When rhombohedral KBiS (space group R-3m) is calculated with optB86b-vdW, the density is 4.29 g/cm³ and the states at Fermi level is 0.004 per eV per atom. When monoclinic molybdenum triselenide (space group P2) is calculated with r²SCAN+rVV10, the density is 5.75 g/cm³, the energy above competing phases is 22 meV/atom and the cohesive energy is 4.07 eV/atom. We ran r²SCAN+rVV10 on orthorhombic Rb2NiCr2Te4 (space group Fmmm) and found that its density is 4.99 g/cm³, its energy above competing phases is 118 meV/atom and its cohesive energy is 3.26 eV/atom. When double perovskite LiNd2OsO6 is calculated with HSE06, the density is 7.97 g/cm³ and the energy above competing phases is -34 meV/atom. When cubic Zr6AlGe (space group Fm-3m) is calculated with r²SCAN, the density is 6.51 g/cm³, the energy above competing phases is 110 meV/atom, the cohesive energy is 5.55 eV/atom and the states at Fermi level is 0.66 per eV per atom. We ran r²SCAN+rVV10 on PtSi2P4 (space group P2/m) and found that its density is 4.69 g/cm³, its energy above competing phases is 45 meV/atom and its cohesive energy is 4.67 eV/atom. When orthorhombic MgTaN2 (space group Pmma) (treated as non-magnetic) is calculated with r²SCAN, the density is 9.39 g/cm³, the cohesive energy is 6.14 eV/atom and the states at Fermi level is 0.064 per eV per atom. When rhombohedral Ta3C (space group R-3m) is calculated with r²SCAN, the density is 15.30 g/cm³, the energy above competing phases is 98 meV/atom, the cohesive energy is 8.30 eV/atom and the states at Fermi level is 0.44 per eV per atom. We ran r²SCAN+U on Fe2AlO4 (space group C2/c) and found that its density is 4.67 g/cm³ and its energy above competing phases is 18 meV/atom. When triclinic CuAuO(SeO3) (space group P-1) is calculated with r²SCAN+rVV10, the density is 7.22 g/cm³, the energy above competing phases is 78 meV/atom and the cohesive energy is 3.71 eV/atom. When tetragonal CrVOI2 (space group P4_2/mmc) is calculated with r²SCAN, the density is 4.99 g/cm³, the energy above competing phases is 190 meV/atom and the cohesive energy is 3.85 eV/atom. As measured, Sr2GeS4 (monoclinic, P21/m) has a density of 3.56 g/cm³ (calculated from X-ray cell). We ran r²SCAN on cubic Sr2GeS4 (space group Fd-3m) and found that its density is 3.40 g/cm³ and its cohesive energy is 4.16 eV/atom. When monoclinic Ba2ZrO4 (space group P2_1/c) is calculated with r²SCAN, the density is 6.02 g/cm³ and the cohesive energy is 6.35 eV/atom. We ran r²SCAN on rhombohedral Ce3EuErN5 (space group R3m) and found that its density is 8.46 g/cm³, its energy above competing phases is 18 meV/atom and its states at Fermi level is 0.69 per eV per atom. When orthorhombic TiCoGe (space group Pnma) is calculated with r²SCAN, the density is 7.25 g/cm³, the energy above competing phases is 7 meV/atom, the cohesive energy is 5.00 eV/atom and the states at Fermi level is 0.49 per eV per atom. When BaIrP (space group P213) is calculated with r²SCAN, the density is 8.72 g/cm³, the energy above competing phases is 19 meV/atom, the cohesive energy is 5.26 eV/atom and the states at Fermi level is 0.28 per eV per atom.